CuAl2 [I4/mcm], Ar trapped at a vacancy of Al
functional: RPBE on rescaled r2SCAN geometries
remark: not checked against measurements; the small cell strains the interstitial, raising its energy
log₁₀ cv for 50% Ar trapping at 100 °C (cv in vacancies per host atom): -32.5
log₁₀ cv for 50% Ar trapping at 400 °C (cv in vacancies per host atom): -18.2
log₁₀ cv for 50% Ar trapping at 800 °C (cv in vacancies per host atom): -11.5

RuAl (ruthenium aluminide) [Pm-3m], argon trapped by the ruthenium vacancy
functional: r²SCAN
remark: not checked against measurements; the small cell strains the interstitial, raising its energy
log₁₀ cv for 50% Ar trapping at 100 °C (cv in vacancies per host atom): -80.5
log₁₀ cv for 50% Ar trapping at 400 °C (cv in vacancies per host atom): -44.6
log₁₀ cv for 50% Ar trapping at 800 °C (cv in vacancies per host atom): -27.9